Computed values

crystal  symmetry  functional  mean nearest-neighbour (NN) distance of molybdenum for a coordination number of 15 [Å]
TiMo2Co2Si3  Cmcm  DFT (PBE)  2.862